With GFN1-xTB (tight binding), we obtain for Co4GeSi3 (space group Pmc2_1) (remark: doubtful: it relaxed to a cell whose proportions differ from the given one's by over 8%; without LO-TO splitting) a highest Γ-point phonon frequency of 411 cm^-1.
With r2SCAN meta-GGA, we obtain for LaAlTa2O8 (space group C2) (+2% biaxial strain in the (100) plane) an electron effective mass m* of 1.20 m_e.
Calculations on lanthanum aluminate (space group Imma) with DFT (PBEsol) yield an energy relative to the R-3c phase of -0.04 meV/atom.
Calculations on 1T-platinum diselenide (space group P-3m1) with rev-vdW-DF2 (remark: without LO-TO splitting) yield a highest Γ-point phonon frequency of 213 cm^-1.
Calculations on Ti2SiGeO8 (space group Imm2) (-3% biaxial strain in the (001) plane) with DFT-LDA yield a total energy per atom referenced to zero strain of 23.82 meV/atom and an average in-plane normal stress (+ tensile, − compressive) of -13.82 GPa.
Calculations on Hf2ZrSe3Te3 (space group P3m1) (+1% biaxial strain in the (0001) plane) with PBE+D3(BJ) yield a cell parameter a of 3.838 Å, a c lattice constant of 19.04 Å, a ρ of 7.301 g/cc, an average nearest-neighbor distance ⟨d_NN⟩ of 2.747 Å, a shortest center-to-vertex distance in the Te coordination polyhedron of 2.889 Å and a longest Te–neighbour distance in the first coordination sphere of 2.908 Å.
With PBE+D3(BJ), we obtain for AlBN2 (space group Amm2) an average volume per atom of 11.6 Å^3/atom.
With DFT (PBE), we obtain for GaBAsSb (space group R3m) (remark: without LO-TO splitting) a highest Γ-point phonon frequency of 695 cm^-1.
With DFT (PBE), we obtain for CsCl-type cesium auride (+1% uniaxial strain along [110]) a static ε_r of 10.4.
Calculations on tricadmium silicate (space group P4/nmm) (+1% biaxial strain in the (001) plane) with DFT (PBEsol) yield an out-of-plane strain normal to (001) of -1.281 %.
Calculations on AgIn2N (space group P4/mmm) with DFT (PBEsol) yield a ρ of 6.132 g/cc, an average nearest-neighbor distance ⟨d_NN⟩ of 2.240 Å, a cell parameter a of 4.759 Å, a c lattice constant of 4.202 Å and a mean In-site bond distance (CN = 2) of 2.380 Å.
With PET-OMAD-S (machine-learned potential), we obtain for Cd5ZnSe6 (space group P-3m1) an average volume per atom of 21.6 Å^3/atom.